Computed values

Q: What does ωB97M-V//r²SCAN+rVV10 give for the reaction O-H* + Ta(NtBu)(NEt2)3 → O-Ta(NtBu)(NEt2)2* + HNEt2 (first ligand exchange) on hydroxylated α-Al₂O₃(0001) with 15.3 bridging OH/nm² (1.37 nm² cell) (remark: r2SCAN+rVV10 missed its lab check on barriers; includes a rearrangement after desorption)?
A: The overall barrier (largest rise from any state to a later one, desorption included) is 1.05 eV.

Task: estimate the RPBE on rescaled rev-vdW-DF2 geometries result for migration of the S atom from a deeper site toward the Si-terminated (021) surface of ZrSi₂ (axes c < a < b, 1.6 S atoms/nm², from its most stable site up to 2.58 Å deep to that on the surface) (remark: not checked against measurements; metastable, as a structure with a displaced host atom lies over 1 eV lower).
Answer: overall barrier (without zero-point energy) 0.27 eV

Q: What does r²SCAN+rVV10 give for the ligand transfer F* + CCl4 → Cl* + CFCl3, which hands Cl to a top Hf atom (originally bonded to 5 F and 3 O) on HfO₂(1̄11) (monoclinic, fluorinated surface, 18.3 F/nm²) (1.31 nm² cell) (remark: this method missed its lab check on barriers; a lower path may exist; other bonds change too; the product has a lower form; the starting site has a lower form; the surface is metastable, as it has a lower form)?
A: The overall barrier (largest rise from any state to a later one, desorption included) is 1.50 eV.

Task: estimate the RPBE on rescaled rev-vdW-DF2 geometries result for inward diffusion of O at the Si-terminated TaSi2(10-12) surface (the most weakly bound atom of an adsorbed layer of 9.8 O atoms/nm² (10 per cell), with the others left on the surface, from its most stable site on the surface to that up to 2.15 Å deep) (remark: not checked against measurements; metastable, as a structure with one of the layer's atoms under the surface lies lower; a whole plane shifted sideways, so it may depend on the slab's size).
Answer: overall barrier (without zero-point energy) 2.18 eV

Task: estimate the HSE06-D3(BJ)//r²SCAN+rVV10 result for the etch step (*Si)2(*SiF)Si• + SF4(g) → (*Si)2(*SiF)SiF + SF3(g) (the dangling bond taking F from SF4) on Si(100)-(2×1):F with one F per dimer atom (1.18 nm² cell) (remark: this method missed its lab check on barriers; a structure isn't fully relaxed; semilocal DFT tends to lower or remove radicals' barriers).
Answer: overall barrier (largest rise from any state to a later one, desorption included) 0.32 eV

Task: estimate the RPBE//r²SCAN+rVV10 result for the reaction O-H* + O-Ti(OiPr)3* → (O)2Ti(OiPr)2* + iPrOH (later ligand exchange; following O-H* + Ti(OiPr)4 → O-Ti(OiPr)3* + iPrOH; the grafted Ti is bonded to one O and one OH of the surface) on hydroxylated anatase TiO₂(001) with 4.7 terminal OH/nm² (1.28 nm² cell) (remark: r2SCAN+rVV10 missed its lab check on barriers; the path ends above the lowest product, and the step's own rise may be far lower).
Answer: overall barrier (largest rise from any state to a later one, desorption included) 0.20 eV

Task: estimate the rev-vdW-DF2//r²SCAN+rVV10 result for the ligand transfer F* + Hacac → acac* + HF, which hands acac to a top In atom (originally bonded to 3 O and 3 F) on In₂O₃(111) (bixbyite, Ia-3, fluorinated surface, 3.4 F/nm²) (1.78 nm² cell) (remark: r2SCAN+rVV10 missed its lab check on barriers; a barrierless path may exist; a higher saddle may lie on the way; a more strongly bound state lies off this path; no saddle was found; the barrier may be largely the molecule's release from another site; the ligand ends on another atom; the reagent may bind far more strongly at the surface's O).
Answer: overall barrier (largest rise from any state to a later one, desorption included) 0.64 eV

Task: estimate the HSE06-D3(BJ)//r²SCAN+rVV10 result for the etch step *OH + *OH → *O + H2O(g) (H2O forming from OH and a neighbouring OH; once the site has reacted with 2 HCl) on bare monoclinic ZrO2(-111) (1.33 nm² cell) (remark: not checked against measurements; a better way to the gas may need less; the initial surface may have a lower form).
Answer: overall barrier (largest rise from any state to a later one, desorption included) 2.88 eV